Computed values

Formula & Space group & Method & Result & measured \\
\hline
Ni9SiSb2 & P4/mmm & DFT (r2SCAN) & enthalpy of formation -0.19 eV per atom & - \\
hexagonal Mg$_5$Rh$_2$ & P6$_3$/mmc & DFT (PBEsol) & ρ 4.33 g/cm^3; decomposition energy (negative if stable) 0 meV/atom; electronic density of states at the Fermi level N(E$_F$) 0.34 per eV per atom & - \\
Bi2MgMnO6 & R3 & r2SCAN+U & maximum on-site magnetic moment 2.59 μ_B; saturation magnetization 0.00 T; energy advantage of parallel spin alignment over the best alternative arrangement -2 meV per magnetic atom & - \\
trigonal DyAl$_2$Ge$_2$(10$\bar{1}$2) & P$\bar{3}$m1 & DFT (r2SCAN) & surface energy per unit area 0.73 J/m^2 & - \\
CaC4O4 & I41/amd & hybrid DFT (HSE06) & computed E$_g$^dir 5.49 eV & - \\
orthorhombic Cu$_2$ZnSiSe$_2$S$_2$ & Pmn2$_1$ & r2SCAN, for one domain at 0 K & absolute c-axis piezoelectric strain coefficient d$_{33}$ 1.6 pC/N & - \\
K3SbSe4 & R3c & r2SCAN+rVV10 & modulus of elasticity in shear 6 GPa; Young's modulus (Y) 17 GPa & - \\
tetradymite-type Bi$_2$TeSe$_2$ & - & r2SCAN+rVV10 & net magnetic moment μ 0.00 μ_B/atom & - \\
orthorhombic BaTe$_2$O$_6$(130) & Cmcm & DFT (r2SCAN) & surface energy per unit area 0.77 J/m^2 & - \\
LiNbO3-type LiTaO$_3$ & - & hybrid DFT (HSE06) & computed bandgap 5.40 eV & band gap = 4.7 eV \\
rhombohedral Ir$_3$Te$_8$ & - & r2SCAN+rVV10 & enthalpy of formation -0.30 eV per atom & - \\
tetragonal Pt$_5$Au$_4$(211) & I4/mmm & DFT (r2SCAN) & surface energy per unit area 1.46 J/m^2 & - \\